Simulation summary

According to optPBE-vdW, the point defect Ni<sub>Al</sub> in tetragonal La-Ga-Al compound LaGa<sub>6</sub>Al [P4/mmm] (1 out of 4) has a DOS within ~0.4 eV of E<sub>F</sub> of 0.370 states/eV per atom.
According to N12, rhombohedral IrPt<sub>3</sub>Sb<sub>8</sub> (iridium platinum antimonide) [R-3] (remark: doubtful) has a DOS within ~0.4 eV of E<sub>F</sub> of 0.394 states/eV per atom.
At the hybrid DFT (HSE06) level, the point defect Mo<sub>Nb</sub> in hexagonal Nb<sub>3</sub>Te<sub>4</sub> (niobium telluride) [P6<sub>3</sub>/m] (1 out of 12) shows a DOS within ~0.4 eV of E<sub>F</sub> of 0.248 states/eV per atom.
At the DFT (r2SCAN) level, MnSn4 [Fmmm] shows a DOS within ~0.4 eV of E<sub>F</sub> of 0.450 states/eV per atom and a maximum spin magnetic moment on a single atom of 3.224 μ_B.
At the AM05 level, a neutral Al vacancy (next to 8 Pt) in RuRhPt2Al4 [P4mm] (32-atom cell) shows a DOS within ~0.4 eV of E<sub>F</sub> of 0.302 states/eV per atom.
At the DFT-PBEsol level, orthorhombic La-Cu-Al-Ga compound La<sub>2</sub>Cu<sub>2</sub>AlGa<sub>5</sub> [Amm2] shows a DOS within ~0.4 eV of E<sub>F</sub> of 0.332 states/eV per atom, a Hill-averaged shear modulus G<sub>H</sub> of 51.30 GPa, an aggregate Young's modulus Y (VRH) of 128.8 GPa, a frequency of the highest optical mode at Γ in the computed cell of 322.8 cm-1, an excess enthalpy over a mechanical mixture of I4mm LaCuGa<sub>3</sub> and I4mm LaCuAl<sub>3</sub> of 13.02 meV per atom and a Poisson's ratio from the Hill-averaged bulk and shear moduli of 0.255.
At the TM level, the neutral point defect Sb<sub>Ge</sub> in hexagonal GeHf<sub>2</sub>Sb [P6<sub>3</sub>/mmc] (32-atom supercell) shows a DOS within ~0.4 eV of E<sub>F</sub> of 0.452 states/eV per atom.
According to DFT (r2SCAN), Cr3Si-type triniobium aluminide has a DOS within ~0.4 eV of E<sub>F</sub> of 1.206 states/eV per atom.